DFT results

Cs2PbHgCl6 (space group Fm-3m) (-1.2% uniaxial strain along [111]) was studied in PBEsol (remark: doubtful), where its electron effective mass m* equals 0.27 m_e.
rhombohedral Br₆RbTa (space group R-3m, no. 166) (in the unit cell of RbTaCl₆) was studied in PBEsol, where its electron effective mass m* equals 0.87 m_e.